DFT results

r2SCAN+rVV10 run on FeNbTe₃ (P2₁/m) finished: Fe rms displacement from equilibrium along a, ⟨u_a²⟩^(1/2), at 298 K = 0.105 Å, rms vibrational amplitude of Fe in the b direction at 298 K = 0.100 Å, 298 K rms displacement ⟨u_c²⟩^(1/2) of iron atoms = 0.094 Å, Nb rms displacement from equilibrium along a, ⟨u_a²⟩^(1/2), at 298 K = 0.094 Å, rms vibrational amplitude of Nb in the b direction at 298 K = 0.083 Å, 298 K rms displacement ⟨u_c²⟩^(1/2) of niobium atoms = 0.085 Å
r2SCAN+U run on MgMnGe₂O₆ (C2/c) finished: Mg rms displacement from equilibrium along a, ⟨u_a²⟩^(1/2), at 298 K = 0.087 Å, rms vibrational amplitude of Mg in the b direction at 298 K = 0.082 Å, 298 K rms displacement ⟨u_c²⟩^(1/2) of magnesium atoms = 0.073 Å, Mn rms displacement from equilibrium along a, ⟨u_a²⟩^(1/2), at 298 K = 0.085 Å, rms vibrational amplitude of Mn in the b direction at 298 K = 0.073 Å, 298 K rms displacement ⟨u_c²⟩^(1/2) of manganese atoms = 0.074 Å
r2SCAN+rVV10 run on Sc₂TeSe₂ (Immm) finished: Sc rms displacement from equilibrium along a, ⟨u_a²⟩^(1/2), at 298 K = 0.092 Å, rms vibrational amplitude of Sc in the b direction at 298 K = 0.090 Å, 298 K rms displacement ⟨u_c²⟩^(1/2) of scandium atoms = 0.105 Å, Te rms displacement from equilibrium along a, ⟨u_a²⟩^(1/2), at 298 K = 0.085 Å, rms vibrational amplitude of Te in the b direction at 298 K = 0.205 Å, 298 K rms displacement ⟨u_c²⟩^(1/2) of tellurium atoms = 0.087 Å
r2SCAN meta-GGA run on SrCaZnP₂ (Cmc2₁) finished: Zn rms displacement from equilibrium along a, ⟨u_a²⟩^(1/2), at 298 K = 0.087 Å, rms vibrational amplitude of Zn in the b direction at 298 K = 0.101 Å, 298 K rms displacement ⟨u_c²⟩^(1/2) of zinc atoms = 0.115 Å, P rms displacement from equilibrium along a, ⟨u_a²⟩^(1/2), at 298 K = 0.080 Å, rms vibrational amplitude of P in the b direction at 298 K = 0.087 Å, 298 K rms displacement ⟨u_c²⟩^(1/2) of phosphorus atoms = 0.100 Å
r2SCAN meta-GGA run on Al₂SeO₆ (Pnnm) finished: O rms displacement from equilibrium along a, ⟨u_a²⟩^(1/2), at 298 K = 0.065 Å, rms vibrational amplitude of O in the b direction at 298 K = 0.059 Å, 298 K rms displacement ⟨u_c²⟩^(1/2) of oxygen atoms = 0.062 Å
r2SCAN meta-GGA run on Sr₂InF₇ (P2₁/c) finished: F rms displacement from equilibrium along a, ⟨u_a²⟩^(1/2), at 298 K = 0.120 Å, rms vibrational amplitude of F in the b direction at 298 K = 0.108 Å, 298 K rms displacement ⟨u_c²⟩^(1/2) of fluorine atoms = 0.106 Å
r2SCAN meta-GGA run on rubidium hexafluorohafnate (P3̄m1) finished: 298 K rms displacement ⟨u_c²⟩^(1/2) of rubidium atoms = 0.147 Å, u_rms of Rb perpendicular to c at 298 K = 0.138 Å, 298 K rms displacement ⟨u_c²⟩^(1/2) of hafnium atoms = 0.117 Å, u_rms of Hf perpendicular to c at 298 K = 0.106 Å, 298 K rms displacement ⟨u_c²⟩^(1/2) of fluorine atoms = 0.168 Å, u_rms of F perpendicular to c at 298 K = 0.167 Å
r2SCAN meta-GGA run on magnesium tantalate (Pmn2₁) finished: Mg rms displacement from equilibrium along a, ⟨u_a²⟩^(1/2), at 298 K = 0.088 Å, rms vibrational amplitude of Mg in the b direction at 298 K = 0.083 Å, 298 K rms displacement ⟨u_c²⟩^(1/2) of magnesium atoms = 0.080 Å, Ta rms displacement from equilibrium along a, ⟨u_a²⟩^(1/2), at 298 K = 0.064 Å, rms vibrational amplitude of Ta in the b direction at 298 K = 0.055 Å, 298 K rms displacement ⟨u_c²⟩^(1/2) of tantalum atoms = 0.059 Å
r2SCAN meta-GGA run on γ-eucryptite (LiAlSiO₄) (Pc) finished: Li rms displacement from equilibrium along a, ⟨u_a²⟩^(1/2), at 298 K = 0.108 Å, rms vibrational amplitude of Li in the b direction at 298 K = 0.108 Å, 298 K rms displacement ⟨u_c²⟩^(1/2) of lithium atoms = 0.125 Å, Al rms displacement from equilibrium along a, ⟨u_a²⟩^(1/2), at 298 K = 0.077 Å, rms vibrational amplitude of Al in the b direction at 298 K = 0.070 Å, 298 K rms displacement ⟨u_c²⟩^(1/2) of aluminum atoms = 0.075 Å
r2SCAN meta-GGA run on Ba3Y(BO3)3 (R-3) finished: 298 K rms displacement ⟨u_c²⟩^(1/2) of barium atoms = 0.087 Å, u_rms of Ba perpendicular to c at 298 K = 0.090 Å, 298 K rms displacement ⟨u_c²⟩^(1/2) of yttrium atoms = 0.072 Å, u_rms of Y perpendicular to c at 298 K = 0.076 Å, 298 K rms displacement ⟨u_c²⟩^(1/2) of boron atoms = 0.080 Å, u_rms of B perpendicular to c at 298 K = 0.084 Å
r2SCAN+rVV10 run on HfGeS₃ (Pnma) finished: S rms displacement from equilibrium along a, ⟨u_a²⟩^(1/2), at 298 K = 0.149 Å, rms vibrational amplitude of S in the b direction at 298 K = 0.091 Å, 298 K rms displacement ⟨u_c²⟩^(1/2) of sulfur atoms = 0.118 Å
r2SCAN meta-GGA run on BaVO₂(PO₄) (P2₁/c) finished: Ba rms displacement from equilibrium along a, ⟨u_a²⟩^(1/2), at 298 K = 0.108 Å, rms vibrational amplitude of Ba in the b direction at 298 K = 0.090 Å, 298 K rms displacement ⟨u_c²⟩^(1/2) of barium atoms = 0.099 Å, V rms displacement from equilibrium along a, ⟨u_a²⟩^(1/2), at 298 K = 0.086 Å, rms vibrational amplitude of V in the b direction at 298 K = 0.074 Å, 298 K rms displacement ⟨u_c²⟩^(1/2) of vanadium atoms = 0.080 Å
r2SCAN meta-GGA run on PbCuP₂O₇ (P2₁/c) finished: Pb rms displacement from equilibrium along a, ⟨u_a²⟩^(1/2), at 298 K = 0.096 Å, rms vibrational amplitude of Pb in the b direction at 298 K = 0.101 Å, 298 K rms displacement ⟨u_c²⟩^(1/2) of lead atoms = 0.110 Å, Cu rms displacement from equilibrium along a, ⟨u_a²⟩^(1/2), at 298 K = 0.097 Å, rms vibrational amplitude of Cu in the b direction at 298 K = 0.075 Å, 298 K rms displacement ⟨u_c²⟩^(1/2) of copper atoms = 0.078 Å
r2SCAN meta-GGA run on silver metaborate (I4̄2d) finished: 298 K rms displacement ⟨u_c²⟩^(1/2) of silver atoms = 0.091 Å, u_rms of Ag perpendicular to c at 298 K = 0.083 Å, 298 K rms displacement ⟨u_c²⟩^(1/2) of boron atoms = 0.066 Å, u_rms of B perpendicular to c at 298 K = 0.064 Å, 298 K rms displacement ⟨u_c²⟩^(1/2) of oxygen atoms = 0.080 Å, u_rms of O perpendicular to c at 298 K = 0.071 Å
r2SCAN meta-GGA run on lithium orthotellurate (R3̄) finished: 298 K rms displacement ⟨u_c²⟩^(1/2) of lithium atoms = 0.108 Å, u_rms of Li perpendicular to c at 298 K = 0.122 Å, 298 K rms displacement ⟨u_c²⟩^(1/2) of tellurium atoms = 0.059 Å, u_rms of Te perpendicular to c at 298 K = 0.063 Å, 298 K rms displacement ⟨u_c²⟩^(1/2) of oxygen atoms = 0.085 Å, u_rms of O perpendicular to c at 298 K = 0.086 Å
r2SCAN+U run on ScCrV₂O₆ (P1) finished: V rms displacement from equilibrium along a, ⟨u_a²⟩^(1/2), at 298 K = 0.059 Å, rms vibrational amplitude of V in the b direction at 298 K = 0.059 Å, 298 K rms displacement ⟨u_c²⟩^(1/2) of vanadium atoms = 0.059 Å, O rms displacement from equilibrium along a, ⟨u_a²⟩^(1/2), at 298 K = 0.069 Å, rms vibrational amplitude of O in the b direction at 298 K = 0.068 Å, 298 K rms displacement ⟨u_c²⟩^(1/2) of oxygen atoms = 0.071 Å
r2SCAN meta-GGA run on pentaniobium trisilicide (I4/mcm) finished: 298 K rms displacement ⟨u_c²⟩^(1/2) of niobium atoms = 0.060 Å, u_rms of Nb perpendicular to c at 298 K = 0.056 Å, 298 K rms displacement ⟨u_c²⟩^(1/2) of silicon atoms = 0.077 Å, u_rms of Si perpendicular to c at 298 K = 0.061 Å
r2SCAN+rVV10 run on sodium octahydrotriborate (Pmn2₁) finished: H rms displacement from equilibrium along a, ⟨u_a²⟩^(1/2), at 298 K = 0.214 Å, rms vibrational amplitude of H in the b direction at 298 K = 0.209 Å, 298 K rms displacement ⟨u_c²⟩^(1/2) of hydrogen atoms = 0.230 Å
r2SCAN+U run on La4Co3MnO12 (P-1) finished: La rms displacement from equilibrium along a, ⟨u_a²⟩^(1/2), at 298 K = 0.071 Å, rms vibrational amplitude of La in the b direction at 298 K = 0.075 Å, 298 K rms displacement ⟨u_c²⟩^(1/2) of lanthanum atoms = 0.072 Å, Co rms displacement from equilibrium along a, ⟨u_a²⟩^(1/2), at 298 K = 0.058 Å, rms vibrational amplitude of Co in the b direction at 298 K = 0.059 Å, 298 K rms displacement ⟨u_c²⟩^(1/2) of cobalt atoms = 0.060 Å
r2SCAN meta-GGA run on Lu5Ru2O12 (C2/m) finished: O rms displacement from equilibrium along a, ⟨u_a²⟩^(1/2), at 298 K = 0.076 Å, rms vibrational amplitude of O in the b direction at 298 K = 0.071 Å, 298 K rms displacement ⟨u_c²⟩^(1/2) of oxygen atoms = 0.075 Å
r2SCAN meta-GGA run on langasite-type Sr₃Al₃TaSi₂O₁₄ finished: 298 K rms displacement ⟨u_c²⟩^(1/2) of strontium atoms = 0.081 Å, u_rms of Sr perpendicular to c at 298 K = 0.083 Å, 298 K rms displacement ⟨u_c²⟩^(1/2) of aluminum atoms = 0.067 Å, u_rms of Al perpendicular to c at 298 K = 0.072 Å, 298 K rms displacement ⟨u_c²⟩^(1/2) of tantalum atoms = 0.059 Å, u_rms of Ta perpendicular to c at 298 K = 0.067 Å
r2SCAN+rVV10 run on CuAuF5 (C2/c) finished: Cu rms displacement from equilibrium along a, ⟨u_a²⟩^(1/2), at 298 K = 0.144 Å, rms vibrational amplitude of Cu in the b direction at 298 K = 0.123 Å, 298 K rms displacement ⟨u_c²⟩^(1/2) of copper atoms = 0.096 Å, Au rms displacement from equilibrium along a, ⟨u_a²⟩^(1/2), at 298 K = 0.134 Å, rms vibrational amplitude of Au in the b direction at 298 K = 0.121 Å, 298 K rms displacement ⟨u_c²⟩^(1/2) of gold atoms = 0.099 Å
r2SCAN meta-GGA run on Sr₉Cu₂Zn₄O₁₄ (C2/m) finished: Sr rms displacement from equilibrium along a, ⟨u_a²⟩^(1/2), at 298 K = 0.084 Å, rms vibrational amplitude of Sr in the b direction at 298 K = 0.080 Å, 298 K rms displacement ⟨u_c²⟩^(1/2) of strontium atoms = 0.086 Å, Cu rms displacement from equilibrium along a, ⟨u_a²⟩^(1/2), at 298 K = 0.078 Å, rms vibrational amplitude of Cu in the b direction at 298 K = 0.097 Å, 298 K rms displacement ⟨u_c²⟩^(1/2) of copper atoms = 0.095 Å
r2SCAN meta-GGA run on ordered LiTa₀.₂₅Nb₀.₇₅O₃ (R3) finished: 298 K rms displacement ⟨u_c²⟩^(1/2) of lithium atoms = 0.133 Å, u_rms of Li perpendicular to c at 298 K = 0.113 Å, 298 K rms displacement ⟨u_c²⟩^(1/2) of tantalum atoms = 0.055 Å, u_rms of Ta perpendicular to c at 298 K = 0.059 Å, 298 K rms displacement ⟨u_c²⟩^(1/2) of niobium atoms = 0.057 Å, u_rms of Nb perpendicular to c at 298 K = 0.061 Å
r2SCAN meta-GGA run on neodymium orthoantimonate (P2₁/c) finished: O rms displacement from equilibrium along a, ⟨u_a²⟩^(1/2), at 298 K = 0.088 Å, rms vibrational amplitude of O in the b direction at 298 K = 0.082 Å, 298 K rms displacement ⟨u_c²⟩^(1/2) of oxygen atoms = 0.078 Å
r2SCAN meta-GGA run on CuGa₂AsSe₂ (I4̄m2) finished: 298 K rms displacement ⟨u_c²⟩^(1/2) of selenium atoms = 0.091 Å, u_rms of Se perpendicular to c at 298 K = 0.093 Å
r2SCAN meta-GGA run on Bi₂MoO₆ (Pca2₁) finished: O rms displacement from equilibrium along a, ⟨u_a²⟩^(1/2), at 298 K = 0.105 Å, rms vibrational amplitude of O in the b direction at 298 K = 0.102 Å, 298 K rms displacement ⟨u_c²⟩^(1/2) of oxygen atoms = 0.099 Å
r2SCAN+rVV10 run on CuIn₂AsTe₂ (I4̄m2) finished: 298 K rms displacement ⟨u_c²⟩^(1/2) of tellurium atoms = 0.105 Å, u_rms of Te perpendicular to c at 298 K = 0.107 Å
r2SCAN meta-GGA run on EuCrTeO₆ (P3̄1c) finished: 298 K rms displacement ⟨u_c²⟩^(1/2) of oxygen atoms = 0.085 Å, u_rms of O perpendicular to c at 298 K = 0.080 Å
r2SCAN meta-GGA run on ordered Cd₀.₂₅Zn₀.₇₅O (Pmn2₁) finished: Cd rms displacement from equilibrium along a, ⟨u_a²⟩^(1/2), at 298 K = 0.097 Å, rms vibrational amplitude of Cd in the b direction at 298 K = 0.099 Å, 298 K rms displacement ⟨u_c²⟩^(1/2) of cadmium atoms = 0.109 Å, Zn rms displacement from equilibrium along a, ⟨u_a²⟩^(1/2), at 298 K = 0.090 Å, rms vibrational amplitude of Zn in the b direction at 298 K = 0.091 Å, 298 K rms displacement ⟨u_c²⟩^(1/2) of zinc atoms = 0.095 Å
r2SCAN+rVV10 run on SrAl₂Sb₂ (R3̄m) finished: 298 K rms displacement ⟨u_c²⟩^(1/2) of strontium atoms = 0.117 Å, u_rms of Sr perpendicular to c at 298 K = 0.106 Å, 298 K rms displacement ⟨u_c²⟩^(1/2) of aluminum atoms = 0.107 Å, u_rms of Al perpendicular to c at 298 K = 0.108 Å, 298 K rms displacement ⟨u_c²⟩^(1/2) of antimony atoms = 0.110 Å, u_rms of Sb perpendicular to c at 298 K = 0.096 Å
r2SCAN meta-GGA run on MgNi₂P (Pnma) finished: Mg rms displacement from equilibrium along a, ⟨u_a²⟩^(1/2), at 298 K = 0.084 Å, rms vibrational amplitude of Mg in the b direction at 298 K = 0.099 Å, 298 K rms displacement ⟨u_c²⟩^(1/2) of magnesium atoms = 0.083 Å, Ni rms displacement from equilibrium along a, ⟨u_a²⟩^(1/2), at 298 K = 0.081 Å, rms vibrational amplitude of Ni in the b direction at 298 K = 0.066 Å, 298 K rms displacement ⟨u_c²⟩^(1/2) of nickel atoms = 0.089 Å